formula, symmetry, case, theory, computed energy gap [eV]
ScCrAs2, R-3m, "(11-20) surface, 3.8 Å film", HSE06 hybrid DFT, 0.00